Computed values

With r2SCAN ΔSCF on r2SCAN+rVV10 geometries, we obtain for a surface Hf atom (bonded to 7 O; 1.6 Å below the adsorbate-free surface's top heavy atom) beside intact adsorbed GeCl4 on hydroxylated monoclinic HfO2(-111), with 2.3 terminal OH and 2.3 bridging OH per nm² (coverage 0.76 per nm²) (remark: its lab check passed, but had no case like this; at best metastable, as a reacted form is lower; less sure for a transition metal in a compound) a Hf 4f7/2 BE shift from the substrate signal of 0.24 eV, an initial-state contribution to the Hf 4f7/2 core-level shift relative to the substrate peak of 0.11 eV and a Hf 4f7/2 core-level shift from the substrate line (final-state part only) of 0.13 eV. Calculations on the etch reaction ScF3(s) + 3 CF3COOH(g) → Sc(CF3COO)3(g) + 3 HF(g) of bulk ScF3 in Pm-3m with ωB97M-V//r2SCAN+rVV10 (remark: only r2SCAN+rVV10 has a lab check's verdict) yield an overall reaction energy, normalized per atom removed of 3.38 eV.